Calculated properties

UI4Br (P-1) by r2SCAN+rVV10 => uranium 6d occupation number per atom 2.6, uranium 5f occupation number per atom 2.8, band center ε_5f − E_VBM of occupied U states -0.70 eV, iodine 5p occupation number per atom 5.0, band center ε_5p − E_VBM of occupied I states -1.39 eV, bromine 4p occupation number per atom 5.1
Ru3FeSc4 (I4/mmm) by r²SCAN => logarithmic derivative of the magnetic moment with respect to volume 1.13, K 131 GPa